Within r²SCAN, AcTaO₄ [I4₁/a, #88] is found to have a formation energy of -3.51 eV/atom.
Within r²SCAN, the (001) Ca₃Sc₃AlSi₂ surface [Fmmm, #69] is found to have a surface energy of 0.52 J/m2.